Computed values

| Formula | Symmetry | System | Method | Remark | Total magnetic moment per cell [μB] | Largest on-site spin moment [μB] |
|---|---|---|---|---|---|---|
| CsSn2Br5 (cesium tin bromide) | Fmmm | neutral V_Br (4-fold site), 32-atom host supercell | GGA-PBEsol | doubtful | 0.290 | 0.076 |
| Sr2ScRuO6 | C2/m | neutral O vacancy (5-fold site), 30-atom cell | r²SCAN | not the ground state | 9 | 2.017 |
| Ge2AlTaO6 | - | Cu_Ge in a sheet, 1 in every 6 substituted | LDA | doubtful: the moment doesn't fit the electron count, so bands are partly filled on this k-mesh | 0.894 | 0.378 |
| K3AlO3 (potassium aluminum oxide) | C2/m | Cd_Al, 1 in every 4 substituted | HLE17 | - | 1 | 0.422 |
| cubic magnesium peroxide | - | In_Mg, 25% In-doped | MS1 | - | 1 | 0.430 |
| LiCa4B3N6 | Im-3m | neutral V_B, 28-atom host supercell | r²SCAN | - | 1 | 0.322 |
| ordered In0.625Ga0.375P0.75Sb0.25 | Fmm2 | neutral V_In (next to 4 P), 32-atom host supercell | GGA-PBEsol | doubtful | 0.248 | 0.018 |
| Na2ZnSn2S6 | Fdd2 | In substituting for Sn, 1 in 8 | vdW-DF2 | - | 0.996 | 0.363 |
| NiO (nickel(II) oxide) | R-3m | Hf_Ni, 1 in every 14 substituted | optB86b-vdW+U | doubtful | 0.368 | 1.663 |
| Mg3Ga2Si3N8 | P-4 | Ni_Ga (site 1 of 2), 1 in every 4 substituted | r²SCAN | - | 3 | 1.746 |
| MgZn6O7 | Cm | Ag substituting for Zn (site 3 of 6), 1 in 18 | GGA-PBEsol | - | 1 | 0.258 |
| betaII-lithium iron silicate | - | Cu_Fe, 1 in every 4 substituted | GGA-PBEsol | - | 13 | 3.463 |
| AgAlO2 (silver aluminate) | Pna21 | Li_Al, 1 in every 8 substituted | r²SCAN | - | 2 | 0.244 |
| RbPb2Br5 (rubidium lead bromide) | Fmmm | In_Pb, 1 in every 8 substituted | MS1 | - | 1.001 | 0.390 |
| Sr3Al3Ge2SbO14 | P321 | Na substituting for Sr, 1 in 6 | optB88-vdW | - | 0.998 | 0.101 |
| RbAuTe (rubidium gold telluride) | P63/mmc | As_Te, 1 in every 8 substituted | r²SCAN | doubtful | 0.241 | 0.022 |